Calculated properties

Crystal & Symmetry & System & Theory & Remark & Result & measured \\
\hline
Cs2S3 & Cmc21 & on the lattice of Cs2Se3 & r2SCAN meta-GGA & - & mean nearest-neighbor separation 2.649 Å; mean distance between the S site and its first-shell neighbors 2.086 Å & - \\
Al2GeSiO7 & Cm & +1% biaxial strain in the (001) plane, other dimensions held & DFT (PBE) & - & mean nearest-neighbor separation 1.718 Å; minimum first-shell distance around Si 1.602 Å; longest Si bond length in the first coordination shell 1.708 Å & - \\
Sn2SSe3 & - & sheet & DFT (PBE) & - & mean nearest-neighbor separation 2.679 Å; thickness between the outermost atoms 3.225 Å; cell length a 3.829 Å; b 6.623 Å; avg. NN distance at the Sn site (6 neighbors) 2.709 Å & - \\
BTO (BaTiO3) & Amm2 & +3.6% biaxial (001) strain at constant perpendicular cell length & DFT-LDA & - & mean nearest-neighbor separation 2.058 Å; minimum first-shell distance around Ti 1.846 Å; longest Ti bond length in the first coordination shell 2.187 Å & - \\
Zr2SSe3 & - & sheet & PBE+D3(BJ) & - & mean nearest-neighbor separation 2.617 Å; thickness between the outermost atoms 9.170 Å; cell length a 3.714 Å; b 6.427 Å; avg. NN distance at the Zr site (6 neighbors) 2.653 Å & - \\
Si2N2O & Cmc21 & +1% biaxial strain in the (001) plane, other dimensions held & DFT (PBE) & - & mean nearest-neighbor separation 1.683 Å; minimum first-shell distance around Si 1.646 Å; longest Si bond length in the first coordination shell 1.752 Å & - \\
Cl1 Cs2 P1 Sn1 & P-6m2 & keeping the Cs2TiPCl lattice & r2SCAN meta-GGA & - & mean nearest-neighbor separation 3.045 Å; avg. NN distance at the Sn site (3 neighbors) 2.481 Å & - \\
Hf2ZrTiO8 & I-42m & +3% biaxial strain in the (001) plane, other dimensions held & DFT (PBE) & - & mean nearest-neighbor separation 2.013 Å; minimum first-shell distance around Ti 1.882 Å; longest Ti bond length in the first coordination shell 1.882 Å & - \\
In3 N6 Sc2 Y1 & Cm & +2.4% biaxial (001) strain at constant perpendicular cell length & DFT (PBE) & - & mean nearest-neighbor separation 2.319 Å; minimum first-shell distance around In 2.322 Å; longest In bond length in the first coordination shell 2.463 Å & - \\
Al1 In1 Se3 & Cm & keeping the InAlS3 lattice & PBE+D3(BJ) & - & mean nearest-neighbor separation 2.515 Å; mean distance between the Se site and its first-shell neighbors 2.517 Å & - \\
Al1 As1 In1 Sb1 & P3m1 & keeping the GaAlAsSb lattice & DFT (PBE) & - & mean nearest-neighbor separation 2.549 Å; avg. NN distance at the In site (4 neighbors) 2.666 Å & - \\
Nb2 Se6 Sn1 & - & 2D form & DFT (PBEsol) & - & mean nearest-neighbor separation 2.621 Å; thickness between the outermost atoms 4.046 Å; cell length a 3.313 Å; b 20.79 Å; mean distance between the Se site and its first-shell neighbors 2.863 Å & - \\
BaSrTi2O6 & Pm & +2.25% uniaxial strain along [010], other dimensions held & DFT (PBEsol) & doubtful: the cells may differ in a second way, such as a distortion that only some of them made, so their differences needn't come from the stated change & mean nearest-neighbor separation 2.083 Å; minimum first-shell distance around Ti 1.867 Å; longest Ti bond length in the first coordination shell 2.115 Å & - \\
As1 Ga3 P2 & Cc & -3% biaxial (001) strain at constant perpendicular cell length & DFT (PBEsol) & - & mean nearest-neighbor separation 2.317 Å; minimum first-shell distance around Ga 2.299 Å; longest Ga bond length in the first coordination shell 2.401 Å & - \\
zinc-blende gallium antimonide & F-43m & - & DFT-LDA & - & mean nearest-neighbor separation 2.623 Å; cell length a 6.057 Å; avg. NN distance at the Ga site (4 neighbors) 2.623 Å & a = 6.1 Å (cubic) \\
H6 Mg2 Os1 & Fm-3m & +3% biaxial (111) strain at constant perpendicular cell length & DFT (PBEsol) & - & mean nearest-neighbor separation 1.846 Å; minimum first-shell distance around Mg 2.356 Å; longest Mg bond length in the first coordination shell 2.408 Å & - \\
C1 Re2 Si1 Y1 & Cmcm & [010]–[001] shear strain: +2.4% & DFT (PBEsol) & - & mean nearest-neighbor separation 2.194 Å; minimum first-shell distance around Y 2.695 Å; longest Y bond length in the first coordination shell 2.711 Å & - \\
ferrous iodide (FeI2) & - & 2D form & r2SCAN meta-GGA & - & mean nearest-neighbor separation 2.828 Å; thickness between the outermost atoms 3.215 Å; cell length a 4.031 Å; avg. NN distance at the I site (3 neighbors) 2.828 Å & - \\
Ge1 Si3 Ti4 & Fmmm & uniaxial [001] strain of +2.4%, laterally clamped & r2SCAN meta-GGA & - & mean nearest-neighbor separation 2.630 Å; minimum first-shell distance around Ge 2.630 Å; longest Ge bond length in the first coordination shell 2.904 Å & - \\
As1 B1 In1 Sb1 & Pmm2 & +1% biaxial (001) strain at constant perpendicular cell length & DFT (PBEsol) & - & mean nearest-neighbor separation 2.294 Å; minimum first-shell distance around B 2.079 Å; longest B bond length in the first coordination shell 2.079 Å & - \\
Sc2Ge2Te5 & P-3m1 & +1.6% biaxial strain in the (10-10) plane, other dimensions held & rev-vdW-DF2 & - & mean nearest-neighbor separation 2.926 Å; minimum first-shell distance around Ge 2.975 Å; longest Ge bond length in the first coordination shell 3.016 Å & - \\
Ge1 O4 Si1 & Cmmm & keeping the HfSiO4 lattice & DFT-LDA & - & mean nearest-neighbor separation 1.888 Å; avg. NN distance at the Ge site (6 neighbors) 1.971 Å & - \\
Al2 Cu1 Ni1 & P4/mmm & +2% biaxial (001) strain at constant perpendicular cell length & DFT (PBE) & - & mean nearest-neighbor separation 2.559 Å; minimum first-shell distance around Ni 2.539 Å; longest Ni bond length in the first coordination shell 2.539 Å & - \\
N3 Nb2 Ti1 & P4/mmm & [110]–[001] shear strain: +2.25% & DFT (PBEsol) & - & mean nearest-neighbor separation 2.140 Å; minimum first-shell distance around Ti 2.129 Å; longest Ti bond length in the first coordination shell 2.166 Å & - \\